Within DFT (PBEsol), monoclinic (P21/c) HfO$_2$ where Y and Si occupy 6.25% and 3.12% of the cation sites and compensating vacancies occupy 1.56% of the O sites (0 GPa, Hf$_{29}$Y$_2$SiO$_{63}$ quasirandom supercell, single configuration) (remark: not checked against measurements) is found to have a shortest edge length of the pseudo-cubic unit cell of 5.119 angstrom, an intermediate axis length of the pseudocubic unit cell of 5.175 angstrom and a long-axis lattice parameter of the pseudocubic cell of 5.304 angstrom.
Within B3LYP-D4/C-PCM with 12 explicit outer waters, [Ru(C$_3$H$_4$N$_2$)(H$_2$O)$_5$]2+ in water (octahedral, singlet, ligand bound by 1 ring N, protonated at ring N; ligand, in any protonation state: imidazole) is found to have a ⟨r(Ru–N_ring)⟩ of 2.036 angstrom, a Ru–water bond distance (avg.) of 2.165 angstrom, a number of solute–H···OH₂ hydrogen bonds to the outer waters of 11 and a n$_{HB}$ accepted from outer-shell waters of 3.
Within DFT (PBEsol), monoclinic (P21/c) ZrO2 with Ce on 6.25% of the cation sites (clamped to the polar phase's (001) plane at 0% biaxial strain, in its own lowest orientation, one quasi-random Zr30Ce2O64 cell) (remark: not checked against measurements) is found to have a film energy relative to the polar orthorhombic phase (Pca2_1) film of -33.8 meV per formula unit.
Within binary-encounter-Bethe (BEB) theory on Hartree-Fock orbitals with an ωB97M-V threshold, gaseous Mo(NtBu)(NMe2) (name: (tert-butylimido)(dimethylamido)molybdenum) (remark: not checked against measurements; Hartree-Fock's electronic state may differ from DFT's) is found to have a total ionisation cross section σ$_{ion}$ for 8 eV electrons of 0.138 Å², a total ionisation cross section σ$_{ion}$ for 10 eV electrons of 0.726 Å², a total ionisation cross section σ$_{ion}$ for 12 eV electrons of 1.67 Å², a total ionisation cross section σ$_{ion}$ for 15 eV electrons of 3.88 Å², a total ionisation cross section σ$_{ion}$ for 20 eV electrons of 9.23 Å² and a total ionisation cross section σ$_{ion}$ for 30 eV electrons of 17.1 Å².
The etch step (*Si)(*SiH)2SiH + HBr(g) → (*SiH)2SiHBr + *SiH (HBr breaking the Si-Si back bond) on Si(110):H (1 H per top Si) (1.25 nm² supercell) was studied in transition-state theory on HSE06-D3(BJ)//r2SCAN+rVV10 with a ωB97M-V cluster correction (remark: r2SCAN+rVV10 missed its lab check on barriers), where its common logarithm of the rate in s⁻¹ per empty site for crossing the barrier from the gas at 1 Torr and 25 °C equals -34.2, its common logarithm of the rate in s⁻¹ per empty site for crossing the barrier from the gas at 1 Torr and 250 °C equals -18.2, its common logarithm of the rate in s⁻¹ per empty site for crossing the barrier from the gas at 1 Torr and 600 °C equals -9.6 and its log10(k/s⁻¹) for barrier crossing from the adsorbed state at 25 °C equals -27.0.
Within LAK + Landauer transport, the (11$\bar{2}$6)[1$\bar{1}$00] symmetrical tilt boundary in hexagonal close-packed osmium (remark: the same calculation in r2SCAN missed its lab check) is found to have a resistance-area product of 0.804 fΩ m², a mean electron reflection probability of 53.9 % and a Landauer–Büttiker conductance per unit area of 0.6709 ×10¹⁵ S/m².
aqueous-phase Ge-O bond scission by NH$_3$ in the SiGe oxide model cluster Ge(OH)$_3$-OSiH$_3$ (3 additional explicit H₂O, etchant at 1 mol L⁻¹, associative reaction path) was studied in ωB97M-V/C-PCM//B3LYP-D4 (remark: this method missed its lab check; in ωB97M-V/SMD it lies below a neighboring minimum, so is no barrier from that side), where its ΔG(TS4) vs. separated reactants (Ge–O cleavage, 25 °C) equals 46.8 kJ/mol.
Within hybrid DFT (HSE06), interstitial C in monoclinic HfO2 in P21/c (charge -1, spin 1/2, about C1 symmetry, nucleus: O with 4 Hf at 2.12 to 2.32 Å, 2.64 Å from the atom with the most spin) (remark: this charge is never the stable one; the sign means little, as η is near 1) is found to have a ¹⁷O C$_Q$ of 0.52 MHz and a η$_{EFG}$ of 0.96.
The band of the Hf-Cl stretch of Cl bonded to Hf and Ru (2 modes per cell) at the reacting site after the step HfCl4 → HfCl3* + Cl* on clean Ru(0001) (1.0 nm² supercell) was studied in r2SCAN+rVV10 (remark: such values missed their lab check in r2SCAN+rVV10; the product may have lower forms), where its intensity-weighted centroid of the harmonic frequencies equals 312 cm^-1.
the tetragonal (P42/nmc) phase of HfO$_2$ doped with Sc on 12.5% of cation sites, with 3.12% of the O sites vacant for charge compensation (0 GPa, Hf$_{28}$Sc$_4$O$_{62}$ quasirandom supercell, single configuration) was studied in hybrid DFT (HSE06) (remark: not checked against measurements; the tetragonal cell is distorted, and is tetragonal only on average), where its shortest edge length of the pseudo-cubic unit cell equals 5.074 angstrom, its intermediate axis length of the pseudocubic unit cell equals 5.074 angstrom and its long-axis lattice parameter of the pseudocubic cell equals 5.143 angstrom.
wurtzite Al0.83Sc0.17N with Ga on 50% of the cation sites (stress-free, one quasi-random Ga24Al16Sc8N48 cell, uniform polarization reversal through the layered hexagonal structure) was studied in HSE06 on r2SCAN+rVV10 geometries, where its computed bandgap energy (at the transition state) equals 3.3 eV.
Within PBEsol + non-self-consistent spin-orbit coupling on rescaled r2SCAN geometries, a free-standing (100) nanofilm (thickness 1.46 nm) of intermetallic PtAl in P2$_1$3 (12 atomic layers, both surfaces Al/Pt-terminated and cleaved 0.92 Å above the next Al/Pt layer) is found to have a density of states at the Fermi level of 0.214 states/(eV atom).